DFT results

HISS + one-dimensional multiphonon theory with HSE06 coupling gives the V_N defect in 2H-AlN (total magnetic moment 0 μB for q = +3 and 1 μB for q = +2) (remark: the repulsion is overstated; such values missed their lab check badly, and real capture can be far faster) a hole-capture cross section of the +2 charge state at 300 K, direct multiphonon process of 1.4e-22 cm².